Computed values

Within HSE06 on r²SCAN geometries, a Zn atom (bonded to 4 O; 3.47 Å from the defect) at interstitial H (charge +1; as a hydroxyl; nearest metals Zn at 2.4 Å, Zn at 2.4 Å, In at 2.6 Å, Zn at 2.7 Å and In at 2.9 Å) in a-InGaZnO$_{4}$ (cooling rate 3 K/ps) (remark: such values missed their lab check; a learned potential made the glass) is found to have a ⁶⁷Zn C_Q of -17.6 MHz.